First-principles data

Task: estimate the r²SCAN result for RbGa2P5O16 in Pc.
Answer: E_hull 0.0 meV atom⁻¹, cohesive energy per atom 5.21 eV atom⁻¹ and theoretical density 3.27 g/cm3

Task: estimate the r²SCAN result for V2IrPd in Pmmn.
Answer: DOS at E_F 0.67 per eV per atom

Task: estimate the r²SCAN result for CaGdGa3O7 in Cmm2.
Answer: average volume per atom 13.4 Å³ per atom

Task: estimate the r2SCAN + SOC result for LiBiMgF6 in P-31c.
Answer: spin splitting of the valence band 0.00 meV, spin-splitting parameter α of the valence band 0.00 eV Å, SOC-induced conduction-band spin splitting 0.00 meV and CB spin-splitting coefficient α 0.00 eV Å